Within r²SCAN, the (10$\bar{1}$0) facet of lanthanum iron aluminum silicide La$_{3}$FeAl$_{3}$Si$_{2}$ (space group P$\bar{6}$2m) (12.2-Å-thick slab) is found to have a density of states within about 0.2 eV of the Fermi level of 0.324 states/eV per atom.